Simulation summary

HSE06 on r2SCAN geometries predicts that an O atom (neighbours In at 2.14 Å (which has 3 O), In at 2.17 Å (6 O), In at 2.18 Å (5 O), In at 2.41 Å (6 O); 2.83 Å from the defect) at an O vacancy holding one H (charge 0; as H on metal; the missing O was bonded to 2 In and 2 Ga; nearest metals Ga at 1.9 Å, Ga at 2.1 Å, In at 2.2 Å, In at 2.6 Å and Ga at 3.4 Å) in non-crystalline In-Ga oxide of metal composition In:Ga = 2:1 (remark: not checked against measurements; a learned potential made the glass; it may ionize in a larger cell; this form is never the stable one in HSE06) has an isotropic ¹⁷O hyperfine coupling of -90.0 MHz, a principal ¹⁷O hyperfine value (smallest in size) of -75.0 MHz, a principal ¹⁷O hyperfine value (middle in size) of -75.0 MHz and a principal ¹⁷O hyperfine value (largest in size) of -120 MHz.
harmonic transition-state theory on rev-vdW-DF2 predicts that the reaction Ti(CH3)2Cp2* → Ti(CH3)2(Cp)* + (Cp)* on Al-terminated Al3Ti(110) (remark: this method missed its lab check on barriers; it probably has a faster way to split; only an estimate, as no saddle converged) has a log10 of the forward rate constant in s⁻¹ (200 °C) of -4.9, a log10 of the forward rate constant in s⁻¹ (300 °C) of -1.5, a log10 of the forward rate constant in s⁻¹ (400 °C) of 0.9, a log10 of the backward rate constant in s⁻¹ (300 °C, per site at unit coverages) of -6.0 and a log10 of the reaction probability per collision from the gas (300 °C) of -13.6.
r2SCAN-D4//ωB97X-D3(BJ) gives gaseous POF3 (name: phosphoryl fluoride) (remark: not checked against measurements) a vertical ionization energy of 13.13 eV, an adiabatic ionization energy of 12.28 eV, an adiabatic electron affinity of 0.31 eV and an anion vertical detachment energy of 3.17 eV.
PBE0-D3(BJ)//ωB97X-D3(BJ) gives the gas-phase dissociation GaMe(NH2) → GaMe + NH2 (remark: not checked against measurements) a bond dissociation energy at 0 K of 2.12 eV.
r2SCAN+rVV10 gives the reaction O-ZrCl3* + H → O-ZrCl2* + HCl (ligand's removal by a hydrogen atom; following O-H* + ZrCl4 → O-ZrCl3* + HCl; the grafted Zr is bonded to one O and one OH of the surface) on (101)-oriented alpha-cristobalite SiO2 with a silanol number of 4.9 OH/nm2 (all single silanols) (simulation box cross-sectional area: 1.63 nm2) a H-Cl distance at the transition state (a bond that the reaction forms) of 1.73 Å, a Zr-Cl distance at the transition state (a bond that the reaction breaks) of 2.39 Å and a lower bound on the transition state's imaginary frequency of 782 cm-1.
HSE06 (partly with r2SCAN force constants) + T-matrix and Boltzmann transport predicts that a vacancy on P's site in zinc-blende AlP (F-43m) (charge +3, no free-carrier scattering, 1e20 defects/cm³) (remark: the same calculation in r2SCAN missed its lab check on dopants that give free carriers; the defect's scattering is probably a little low; a lower structure may have been missed; this charge state may not be the stable one) has a mean phonon-defect scattering rate (1 THz) of 0.82 ns⁻¹, a mean phonon-defect scattering rate (1.5 THz) of 4.7 ns⁻¹, a mean phonon-defect scattering rate (2 THz) of 17 ns⁻¹, a mean phonon-defect scattering rate (3 THz) of 140 ns⁻¹, a mean phonon-defect scattering rate (4 THz) of 190 ns⁻¹ and a mean phonon-defect scattering rate (6 THz) of 150 ns⁻¹.
LAK on r2SCAN geometries predicts that an O atom (neighbours Ga at 1.80 Å (which has 4 O), Zn at 1.87 Å (4 O), In at 2.20 Å (6 O); 3.53 Å from the defect) at an O vacancy (charge 0; the missing O was bonded to 1 Ga and 2 Zn; nearest metals Zn at 1.8 Å, Zn at 2.4 Å, Ga at 3.5 Å, Zn at 3.6 Å and Zn at 3.6 Å) in a-InGaZnO4 (remark: such values missed their lab check; a learned potential made the glass; it may ionize in a larger cell; includes a lasting rearrangement of the glass) has a quadrupole coupling C_Q of ¹⁷O of 3.96 MHz and a field-gradient asymmetry η of 0.79.
optB88-vdW//rev-vdW-DF2 predicts that the reaction Al(C2H5)3I* + Cu* → Al(C2H5)2I* + Cu(C2H5)* on Al-terminated θ-CuAl2(001) (remark: the same calculation in rev-vdW-DF2 missed its lab check; the surface itself rearranges; the saddle is only one stage's, and another may be higher; DFT didn't follow the whole path; further bonds break past the saddle) has an activation barrier from the separately adsorbed reactants of 0.76 eV.
transition-state theory on optB88-vdW//r2SCAN+rVV10 (no better than guessing on published processes) predicts that the initial uptake of MoCl5 with no inhibitor on TiN(111) bearing a full monolayer of O on the next N sites, one third of them capped with H, vs. amorphous SiO2 at 4.1 OH/nm² (10 Pa precursor partial pressure) (remark: r2SCAN+rVV10 missed its lab check on sticking probabilities; first steps on ideal surfaces, not a film's selectivity; one patch of a glass that a learned potential made; the slab has a lower form; this approach missed its lab check on selectivity; uptake on SiO2 may be too low) has a log10 of the uptake rate on oxidised TiN over that on SiO2 (250 °C) of 0.0, a log10 of the uptake rate on oxidised TiN over that on SiO2 (400 °C) of 0.4 and a log10 of the uptake rate on oxidised TiN over that on SiO2 (550 °C) of 1.0.
PBEsol + transition-state theory with r2SCAN vibrations predicts that the Cu adatom on Al/Cu-terminated D513 Cu2Al3(10-10) (bulk-truncated surface, most stable termination) (remark: the same calculation in r2SCAN missed its lab check on pure metals' adatoms; its lowest form is Cu on Al's site plus Al adatom; a lower form of the defect may exist; this ideal face wouldn't be stable in equilibrium) has a log10 of the defect's own diffusion coefficient in cm²/s at 300 °C (along [010]) of -10.2, a log10 of the surface mass-transport diffusivity δD in cm³/s at 100 °C (along [010], stoichiometric crystal) of -26.5, a log10 of the surface mass-transport diffusivity δD in cm³/s at 300 °C (along [010], stoichiometric crystal) of -20.6 and a log10 of the surface mass-transport diffusivity δD in cm³/s at 400 °C (along [010], stoichiometric crystal) of -19.0.
scalar-relativistic r2SCAN predicts that the Si + Ru system (two neutral atoms in free space) (lowest-lying electronic state obtained) has an energy of the next electron configuration found above the lowest (0.8 Å apart) of 0.62 eV, an energy of the next electron configuration found above the lowest (0.9 Å apart) of 0.54 eV, an energy of the next electron configuration found above the lowest (1 Å apart) of 0.52 eV, an energy of the next electron configuration found above the lowest (1.3 Å apart) of 0.87 eV, an energy of the next electron configuration found above the lowest (1.4 Å apart) of 0.16 eV and an energy of the next electron configuration found above the lowest (1.5 Å apart) of 0.21 eV.
scalar-relativistic r2SCAN gives the Cu + Xe system (two neutral atoms in free space) (lowest-energy state found, zero impact parameter, as a function of c.m. collision energy) (remark: not checked against measurements) a distance of closest approach (at 1 eV) of 2.094 Å, a distance of closest approach (at 3 eV) of 1.889 Å, a distance of closest approach (at 10 eV) of 1.634 Å, a distance of closest approach (at 30 eV) of 1.381 Å, a distance of closest approach (at 100 eV) of 1.106 Å and a distance of closest approach (at 300 eV) of 0.877 Å.
HSE06 on r2SCAN geometries gives an In atom (bonded to 5 O; 2.83 Å from the defect) at interstitial H (charge -1; as H on metal; nearest metals Zn at 1.7 Å, Zn at 1.7 Å, In at 2.8 Å, Ga at 3.0 Å and Zn at 3.4 Å) in a-InGaZnO (In:Ga:Zn = 1:1:4) (remark: such values missed their lab check, which had only other elements; a learned potential made the glass; usually not the lowest form at this charge; the sign means little, as η is near 1) a quadrupole coupling C_Q of ¹¹⁵In of -237 MHz.
HSE06 on r2SCAN geometries predicts that an O atom (neighbours Zn at 2.03 Å (which has 4 O), Zn at 2.06 Å (4 O), In at 2.24 Å (5 O), In at 2.26 Å (5 O); 2.94 Å from the defect) at an O vacancy (charge +1; the missing O was bonded to 4 In; nearest metals In at 2.0 Å, In at 2.0 Å, In at 2.3 Å, In at 3.6 Å and In at 3.7 Å) in amorphous In-Ga-Zn oxide (In:Ga:Zn = 5:1:3) (remark: not checked against measurements; a learned potential made the glass; it may ionize in a larger cell; this form is never the stable one in HSE06) has an isotropic ¹⁷O hyperfine coupling of -34.6 MHz, a principal ¹⁷O hyperfine value (smallest in size) of -27.7 MHz, a principal ¹⁷O hyperfine value (middle in size) of -27.9 MHz and a principal ¹⁷O hyperfine value (largest in size) of -48.2 MHz.
ωB97M-V//ωB97X-D3(BJ) predicts that the gas-phase abstraction Al(CH3CH(CH3)O)(CH3)2 + CH3 → Al(CH3C(CH3)O)(CH3)2 + CH4 has a reaction enthalpy at 298 K of -53.1 kJ/mol, a Gibbs energy of reaction at 100 °C and 1 bar of -52.0 kJ/mol, a Gibbs energy of reaction at 200 °C and 1 bar of -51.6 kJ/mol, a Gibbs energy of reaction at 300 °C and 1 bar of -51.1 kJ/mol and a Gibbs energy of reaction at 400 °C and 1 bar of -50.6 kJ/mol.
r2SCAN+rVV10 predicts that an antiparallel-stacked HfS2 bilayer (interlayer sliding, AbC AcB → AbC BaC) (biaxially strained by -4%, stacking written from the bottom layer up, anion sites capitalized) (remark: this method missed its lab check) has a width of a shear domain wall (Frenkel-Kontorova model) of 5.10 nm.